DFT results

Compound & Symmetry & Theory & Result \\
\hline
orthorhombic Cu2RbS4Ta & Ama2, No. 40 & r²SCAN & E above hull 0.0 meV/atom; E_coh per atom 4.57 eV/atom; mass per unit volume 4.43 g/cm3; energy of formation including the spin-orbit interaction -1.025 eV/atom \\
tetragonal Ni4Pt5 & I4/mmm, No. 139 & r²SCAN & V_zz at the Ni nucleus -3.67 ×10²¹ V/m²; (V_xx − V_yy)/V_zz at the Ni site 0.85; Ni quadrupolar coupling constant C_Q (absolute value) 14.4 MHz; highest-frequency Ni NQR line 8.00 MHz \\
orthorhombic Sc3Sn4 & Cmcm, No. 63 & r²SCAN & average atomic basin volume of scandium from Bader analysis 13.3 Å3; average atomic basin volume of tin from Bader analysis 32.4 Å3 \\
orthorhombic Ca2CuLi7N4 & Imm2, No. 44 & r²SCAN & E above hull 16 meV/atom; E_coh per atom 3.30 eV/atom; mass per unit volume 2.33 g/cm3 \\
tetragonal ErFe2Ge2 & I4/mmm, No. 139 & r²SCAN & shear modulus of elasticity 57.1 GPa; Young's modulus 147 GPa; Poisson ratio 0.29; mass per unit volume 8.59 g/cm3; K 116 GPa; universal anisotropic index 0.39 \\
orthorhombic CrCuGaO4 & C2221, No. 20 & r2SCAN+U & V_zz at the Cu nucleus -21.5 ×10²¹ V/m²; (V_xx − V_yy)/V_zz at the Cu site 0.46; Cu quadrupolar coupling constant C_Q (absolute value) 114 MHz; highest-frequency Cu NQR line 59.1 MHz; V_zz at the Cr nucleus 2.69 ×10²¹ V/m²; (V_xx − V_yy)/V_zz at the Cr site 0.30 \\
RbPbNbO4 & P21/m & HSE06 & calculated direct band gap 4.68 eV; calculated E_g (with SOC) 4.49 eV; calculated minimum direct band gap with spin-orbit coupling 4.55 eV \\
rhombohedral Fe8HfTa3 & R3m, No. 160 & r²SCAN & J_s 1.13 T; P(E_F) 33 % \\